Q: What does ωB97M-V//ωB97X-D3(BJ) give for gaseous N2F4 (name: tetrafluorohydrazine)?
A: The IP_vert is 12.71 eV and the first adiabatic ionization energy is 11.36 eV.

Q: What does PBE0-D3(BJ)//ωB97X-D3(BJ) give for gaseous TaF5(thf) (name: pentafluoro(tetrahydrofuran)tantalum) (remark: not checked against measurements)?
A: The IP_vert is 11.15 eV, the first adiabatic ionization energy (cation fragmented but still loosely held together) is 9.94 eV, the adiabatic electron affinity (AEA) is 0.25 eV and the vertical detachment energy of the anion is 1.21 eV.

Q: What does PBE0-D3(BJ)//ωB97X-D3(BJ) give for gaseous AuCl (name: gold monochloride) (remark: not checked against measurements; includes a large, rough spin-orbit shift)?
A: The IP_vert is 10.27 eV and the first adiabatic ionization energy is 10.27 eV.

Task: estimate the B2GP-PLYP-D3(BJ)//ωB97X-D3(BJ) result for gaseous WF4(NH2) (name: amidotetrafluorotungsten) (remark: not checked against measurements).
Answer: IP_vert 8.80 eV, first adiabatic ionization energy 8.43 eV, EA (vertical) 0.88 eV, adiabatic electron affinity (AEA) 1.45 eV and vertical detachment energy of the anion 2.12 eV

Q: What does PBE0-D3(BJ)//ωB97X-D3(BJ) give for gaseous TeHI (name: hydridoiodotellurium) (remark: not checked against measurements)?
A: The IP_vert is 8.40 eV, the first adiabatic ionization energy is 8.42 eV and the adiabatic electron affinity (AEA) is 1.99 eV.

Task: estimate the PBE0-D3(BJ)//ωB97X-D3(BJ) result for gaseous Bi(OMe)3 (name: trimethoxobismuth) (remark: not checked against measurements).
Answer: IP_vert 9.34 eV, first adiabatic ionization energy 8.69 eV, adiabatic electron affinity (AEA) 0.75 eV and vertical detachment energy of the anion 2.32 eV

Q: What does PBE0-D3(BJ)//ωB97X-D3(BJ) give for gaseous AsCl2(SMe) (name: dichloro(methanethiolato)arsine) (remark: not checked against measurements)?
A: The IP_vert is 9.44 eV, the first adiabatic ionization energy is 9.03 eV, the EA (vertical) is 0.27 eV, the adiabatic electron affinity (AEA) is 1.64 eV and the vertical detachment energy of the anion is 3.08 eV.

Task: estimate the PBE0-D3(BJ)//ωB97X-D3(BJ) result for gaseous SiCl(NMe2)3 (name: chlorotris(dimethylamino)silane) (remark: not checked against measurements).
Answer: IP_vert 7.88 eV and first adiabatic ionization energy 7.32 eV